Calculated properties

compound; symmetry; case; theory; remark; result
hydroxyl-covered MgO(111) with a starting bridging OH coverage of 13.1 nm⁻², after HF adsorption to 2.2 nm⁻²; -; removal of one surface atom as MgF2(g), simulation cell with a 0.92 nm² cross-section parallel to the surface; HSE06//r2SCAN+rVV10; "not checked against measurements; a rebuilt layer, which a real surface needn't reach; an upper bound"; energy of removal at the most favourable site found, using surface ligands where any are needed 6.38 eV
the gas-phase oxidative addition IrCl(CO)3 + SiH4 → IrH(SiH3)Cl(CO)3; -; -; CCSD(T)//ωB97X-D3(BJ); the same calculation in ωB97M-V missed its lab check on transition metals' reaction enthalpies; reaction enthalpy ΔH_r (298 K) -53.7 kJ/mol
wurtzite AlN with 8.33% Ca on the cation sublattice and 8.33% O on the anion sublattice; -; zero pressure, one Al44Ca4N44O4 SQS, single-domain state; HSE; the same calculation in r2SCAN+rVV10 missed its lab check; "piezoelectric modulus d33 7.4 pm/V; piezoelectric modulus d31 -2.9 pm/V; piezoelectric modulus d15 -3.1 pm/V; d33,f (clamped film, along c) 5.28 pm/V"
reaction H2* → 2 H* on Ir(111) precovered with 1.2 (MeCp) per nm²; -; 1.61 nm² of surface per periodic cell; rev-vdW-DF2; "this method missed its lab check on clean surfaces' barriers; a stray imaginary mode, so a lower structure may lie near; the saddle is mainly another motion than the bond's breaking"; "E_a from the adsorbed reactant 0.14 eV; reverse activation barrier from the separately adsorbed products 0.91 eV; E_a,app (from the gas-phase reactant) 0.06 eV"
the gas-phase dissociation RuH(CO)3 → RuH(CO)2 + CO; -; -; r2SCAN-D4//ωB97X-D3(BJ); not checked against measurements; bond dissociation energy at 0 K 1.82 eV
CH3C(N)NCH(CH2)CH2 adsorbed on Al/Co-terminated CoAl(110); -; -; rev-vdW-DF2; this method missed its lab check; energy of formation from CH4(g), NH3(g) and H2(g) 4.14 eV
baddeleyite-type HfO2; -; molybdenum on the hafnium site (Mo_Hf), total magnetic moment 1 μB for q = +1 and 2 μB for q = 0; r²SCAN; "the host also self-traps holes; such barriers missed their lab check, and real ones can be far lower"; Marcus barrier for valence-band hole capture by the 0 charge state 0.33 eV
bare Cu(111) slab; -; "surface Cu atom (bonded to 9 Cu, and to Ge of the adsorbate; level with the adsorbate-free surface's top heavy atom) beside reacted Ge2H6 (split into Ge2H5 (on Cu) and H (on Cu)), adsorption density 1.14 nm⁻²"; r2SCAN+rVV10; other products may be lower; "shortest Cu-Cu bond distance 2.50 angstrom; largest bonded Cu–Cu distance 2.58 angstrom; interatomic distance of the Cu-Ge bond (substrate to adsorbate) 2.56 angstrom"
NiSi; Pnma; Ge on Si's site; r2SCAN + defect scattering theory; not checked against measurements; "isotropic average of the dilute-limit defect resistivity per at.% 0.307 μΩ cm per at.%; Δρ_0,a/c in the dilute limit 0.319 μΩ cm per at.%; b-axis residual resistivity per atomic percent in the dilute limit 0.312 μΩ cm per at.%; Δρ_0,c per at.% in the dilute limit 0.290 μΩ cm per at.%"
hydroxyl-covered hexagonal La2O3(0001) bearing 10.0 OH groups per square nanometer; -; "surface O atom (bonded to 2 La, and to Hf of the adsorbate; 0.2 Å below the adsorbate-free surface's top heavy atom; one of 2 alike) beside the adsorbed product of the step O-H* + O-Hf(NMe2)3* → (O)2Hf(NMe2)2* + HNMe2 (earlier: Hf(NMe2)4 binds at O-H and loses NMe2 as HNMe2), adsorption density 0.83 nm⁻²"; HSE06 ΔSCF on r2SCAN+rVV10 geometries; "its lab check passed, but had no case like this; one of several forms of this termination; the surface is metastable, as it has a lower form; the substrate's O line converged slowly; the product may have lower forms; a little less sure, as it converged slowly"; XPS chemical shift of O 1s from the substrate component 0.47 eV
the gas-phase dissociative electron attachment e⁻ + In(MeCp)Me2 → In(MeCp)Me + CH3⁻; -; -; r2SCAN-D4//ωB97X-D3(BJ); not checked against measurements; 0 K thermochemical threshold energy 2.35 eV
dissociation equilibrium [Al(C2H5NO2)(OH)(H2O)4]²⁺ ⇄ H⁺ + [Al(C2H4NO2)(OH)(H2O)3]⁺ + H2O in aqueous medium; -; ligand, in any protonation state: glycinate; PBE0-D3(BJ)/SMD//B3LYP-D4 with 12 explicit outer waters; "the same calculation in ωB97M-V/SMD missed its lab check; the method's mean absolute error on like measurements is 2.2 log units"; pKa (25 °C) 0.5